Crystal	System	Method	Remark	In-plane 2D polarization [pC/m]	Effective charge of a metal atom over its polar displacement [e]
an SnS-type monolayer of SiGeSeTe (Si and Te above, Ge and Se below)	relaxed from a polar start	r²SCAN+rVV10	not checked against measurements; the polarization's branch is taken from another method; another form is lower than the polar one	457	5.9